First-principles data

Calculations on Ti(101̄1) with a BiOCl(001) overlayer with r2SCAN+rVV10 (remark: an idealized interface; this method failed its lab check) yield an inverse interface capacitance 1/Ci (ions relaxed) of 2.9 m²/F and a static EOT adder with relaxed ions of 1.0 Å.

Calculations on P63mc BeO(10-10) on P42/mnm RuO2(101) with r2SCAN+rVV10 (remark: an idealized interface; this method failed its lab check) yield an inverse interface capacitance 1/Ci (ions relaxed) of -1.0 m²/F and a static EOT adder with relaxed ions of -0.3 Å.

With r2SCAN+rVV10, we obtain for Al(111) with a Si₂CN₄(100) overlayer (remark: an idealized interface; this method failed its lab check) an inverse interface capacitance 1/Ci (ions relaxed) of -1.4 m²/F and a static EOT adder with relaxed ions of -0.5 Å.

Calculations on NiAl(110) with a monoclinic Al₂O₃(100) overlayer with r2SCAN+rVV10 (remark: an idealized interface; this method failed its lab check) yield an inverse interface capacitance 1/Ci (ions relaxed) of -0.3 m²/F and a static EOT adder with relaxed ions of -0.1 Å.

With r2SCAN+rVV10, we obtain for Ti(0001) with a Si₂CN₄(100) overlayer, which rearranged (remark: an idealized interface; this method failed its lab check) an inverse interface capacitance 1/Ci (ions relaxed) of -4.0 m²/F and a static EOT adder with relaxed ions of -1.4 Å.

Calculations on Fe(110) with a ScAlN₂(110) overlayer with r2SCAN+rVV10 (remark: an idealized interface; this method failed its lab check) yield an inverse interface capacitance 1/Ci (ions relaxed) of -0.9 m²/F and a static EOT adder with relaxed ions of -0.3 Å.

Calculations on Cu(110) with a Si₂CN₄(100) overlayer with r2SCAN+rVV10 (remark: an idealized interface; this method failed its lab check) yield an inverse interface capacitance 1/Ci (ions relaxed) of -1.8 m²/F and a static EOT adder with relaxed ions of -0.6 Å.

Calculations on MoN(112̄0) with a ZrSiO₄(110) overlayer with r2SCAN+rVV10 (remark: an idealized interface; this method failed its lab check) yield an inverse interface capacitance 1/Ci (ions relaxed) of 1.2 m²/F and a static EOT adder with relaxed ions of 0.4 Å.

Calculations on 1L WS₂ with a Nb₂O₅(100) overlayer with r2SCAN+rVV10 (remark: it rests on a soft mode; an idealized interface; this method failed its lab check) yield an inverse interface capacitance 1/Ci (ions relaxed) of 8.5 m²/F and a static EOT adder with relaxed ions of 2.9 Å.

Calculations on Ta(100) with a HfO₂(010) [Pbca] overlayer with r2SCAN+rVV10 (remark: an idealized interface; this method failed its lab check) yield an inverse interface capacitance 1/Ci (ions relaxed) of -0.6 m²/F and a static EOT adder with relaxed ions of -0.2 Å.

Calculations on Cu(110) with a MgF₂(100) overlayer with r2SCAN+rVV10 (remark: an idealized interface; this method failed its lab check) yield an inverse interface capacitance 1/Ci (ions relaxed) of -2.6 m²/F and a static EOT adder with relaxed ions of -0.9 Å.

With r2SCAN+rVV10, we obtain for WC(112̄0) with a t-ZrO₂(100) (distorted by relaxation) overlayer (remark: it rests on a soft mode; an idealized interface; this method failed its lab check) an inverse interface capacitance 1/Ci (ions relaxed) of -4.1 m²/F and a static EOT adder with relaxed ions of -1.4 Å.

With r2SCAN+rVV10, we obtain for WN(101̄2) with a SrHfO₃(010) overlayer (remark: an idealized interface; this method failed its lab check) an inverse interface capacitance 1/Ci (ions relaxed) of -0.8 m²/F and a static EOT adder with relaxed ions of -0.3 Å.

Calculations on 1L SnS₂ with a t-ZrO₂(101) overlayer with r2SCAN+rVV10 (remark: it rests on a soft mode; an idealized interface; this method failed its lab check) yield an inverse interface capacitance 1/Ci (ions relaxed) of 3.7 m²/F and a static EOT adder with relaxed ions of 1.3 Å.

With r2SCAN+rVV10, we obtain for Ge(001) with an epitaxial SrZrO₃ overlayer, with 6 added O atoms (remark: it rests on a soft mode; an idealized interface; not checked against measurements) an inverse interface capacitance 1/Ci (ions relaxed) of 6.0 m²/F and a static EOT adder with relaxed ions of 2.1 Å.

Calculations on Ti(0001) with a rhombohedral Ga₂O₃(0001) overlayer, which rearranged with r2SCAN+rVV10 (remark: an idealized interface; this method failed its lab check) yield an inverse interface capacitance 1/Ci (ions relaxed) of -0.1 m²/F and a static EOT adder with relaxed ions of 0.0 Å.

With r2SCAN+rVV10, we obtain for TiAl(110) with a MgAl₂O₄(100) overlayer (remark: an idealized interface; this method failed its lab check) an inverse interface capacitance 1/Ci (ions relaxed) of 0.4 m²/F and a static EOT adder with relaxed ions of 0.2 Å.

Calculations on Mo(100) with a t-ZrO₂(001) overlayer with r2SCAN+rVV10 (remark: an idealized interface; this method failed its lab check) yield an inverse interface capacitance 1/Ci (ions relaxed) of -0.3 m²/F and a static EOT adder with relaxed ions of -0.1 Å.

With r2SCAN+rVV10, we obtain for HfN(100) with a cubic LaAlO₃(110) overlayer (remark: carriers leaked into the film; an idealized interface; this method failed its lab check) an inverse interface capacitance 1/Ci (ions relaxed) of 1.1 m²/F and a static EOT adder with relaxed ions of 0.4 Å.

With r2SCAN+rVV10, we obtain for HfN(100) with a SiO₂(001) [I4̄2d] (distorted by relaxation) overlayer (remark: an idealized interface; this method failed its lab check) an inverse interface capacitance 1/Ci (ions relaxed) of 1.8 m²/F and a static EOT adder with relaxed ions of 0.6 Å.

Calculations on Pd(100) with a ZnGa₂O₄(100) overlayer with r2SCAN+rVV10 (remark: an idealized interface; this method failed its lab check) yield an inverse interface capacitance 1/Ci (ions relaxed) of -0.4 m²/F and a static EOT adder with relaxed ions of -0.2 Å.

With r2SCAN+rVV10, we obtain for amorphous Ge3N4 on Ge(001), slab 1 of 3 (remark: an idealized interface; not checked against measurements) an inverse interface capacitance 1/Ci (ions relaxed) of 0.9 m²/F and a static EOT adder with relaxed ions of 0.3 Å.

Calculations on TiN(100) with a SrF₂(111) overlayer with r2SCAN+rVV10 (remark: an idealized interface; this method failed its lab check) yield an inverse interface capacitance 1/Ci (ions relaxed) of -0.5 m²/F and a static EOT adder with relaxed ions of -0.2 Å.

With r2SCAN+rVV10, we obtain for P4/nmm LaOBr(001) on Pm-3m FeCo(110) (remark: an idealized interface; this method failed its lab check) an inverse interface capacitance 1/Ci (ions relaxed) of 0.0 m²/F and a static EOT adder with relaxed ions of 0.0 Å.

Calculations on Fm-3m ZrO2(111), distorted by relaxation, on Fm-3m Pt(111), which rearranged with r2SCAN+rVV10 (remark: it rests on a soft mode; an idealized interface; this method failed its lab check) yield an inverse interface capacitance 1/Ci (ions relaxed) of 0.8 m²/F and a static EOT adder with relaxed ions of 0.3 Å.

Calculations on TiAl(101) with a ScAl₃N₄(010) overlayer with r2SCAN+rVV10 (remark: an idealized interface; this method failed its lab check) yield an inverse interface capacitance 1/Ci (ions relaxed) of -0.6 m²/F and a static EOT adder with relaxed ions of -0.2 Å.

Calculations on MoN(101̄0) with a t-ZrO₂(001) overlayer with r2SCAN+rVV10 (remark: an idealized interface; this method failed its lab check) yield an inverse interface capacitance 1/Ci (ions relaxed) of -1.0 m²/F and a static EOT adder with relaxed ions of -0.3 Å.

With r2SCAN+rVV10, we obtain for Ir(100) with a SrHfO₃(010) overlayer (remark: an idealized interface; this method failed its lab check) an inverse interface capacitance 1/Ci (ions relaxed) of 0.5 m²/F and a static EOT adder with relaxed ions of 0.2 Å.

With r2SCAN+rVV10, we obtain for NiAl(111) with a SrF₂(111) overlayer (remark: an idealized interface; this method failed its lab check) an inverse interface capacitance 1/Ci (ions relaxed) of -0.3 m²/F and a static EOT adder with relaxed ions of -0.1 Å.

Calculations on 1L WS₂ with a SiO₂(101) [P4₁2₁2] overlayer with r2SCAN+rVV10 (remark: an idealized interface; this method failed its lab check) yield an inverse interface capacitance 1/Ci (ions relaxed) of 1.3 m²/F and a static EOT adder with relaxed ions of 0.5 Å.

Calculations on WC(101̄0) with an orthorhombic SrZrO₃(010) overlayer with r2SCAN+rVV10 (remark: it rests on a soft mode; an idealized interface; this method failed its lab check) yield an inverse interface capacitance 1/Ci (ions relaxed) of -0.3 m²/F and a static EOT adder with relaxed ions of -0.1 Å.

With r2SCAN+rVV10, we obtain for graphene with a hexagonal BN(0001) overlayer (remark: an idealized interface; this method failed its lab check) an inverse interface capacitance 1/Ci (ions relaxed) of 5.7 m²/F and a static EOT adder with relaxed ions of 2.0 Å.